* beta-Si$_{3}$N$_{4}$ (0001) with 6.0 OH and 6.0 NH groups per nm², tricarbonyl(2,3-dimethylbutadiene)ruthenium adsorbed, 1.50 nm² cell: r2SCAN+rVV10 (remark: the slab has a lower form) shortest distance from the molecule's O to the surface's H 2.27 Å, net Bader charge of the adsorbed molecule 0.00 e